Calculated properties

BCLi in I4₁md, (100) slab by r2SCAN → work function 3.32 eV
C₂Cr₂Nb in Cmcm, (011) slab by r2SCAN → work function 4.15 eV
Fe3Pt4Cu in P4/mmm, (113) surface by r2SCAN → work function 4.66 eV
FeGeNi in Cmcm, (001) slab by r2SCAN → work function 4.07 eV